First-principles data

With PBE, we obtain for Th2Ga3 (010) (Cmcm, No. 63) an E_vac − E_F of 2.7 eV.
Calculations on Lu2AsTe (10-14) (R-3m, No. 166) with PBE yield an E_vac − E_F of 3.2 eV.